TASK predicts that a Ga vacancy near the interface of SiO₂ on polar GaN (0.6 Å into the GaN from interface 1 (Ga-face (0001) GaN against SiO₂), site bonded to 3 N + 1 O) (remark: one site in one model; a metastable level in HSE06; includes a wider rearrangement of the stack; the carrier is trapped on other atoms nearby; the same calculation in HSE06 missed its lab check) has a transition level above valence band of GaN (+1/0) of 2.57 eV.